Computed values

At the r2SCAN meta-GGA level, YLu₃Zr₂P₆ (Amm2) shows a D_calc of 6.703 g/cm^3, a nearest-neighbor distance averaged over all atoms of 2.693 Å, an a of 5.456 Å, a cell parameter along the b axis of 5.457 Å, a lattice parameter c of 16.35 Å and a mean interatomic distance between yttrium and its 6 nearest neighbouring atoms of 2.745 Å. According to DFT (PBEsol), NiTa2S2O4 (Cm) has a N(E) within ~0.4 eV of EF of 0.338 states/eV per atom and a maximum spin magnetic moment on a single atom of 1.402 μB.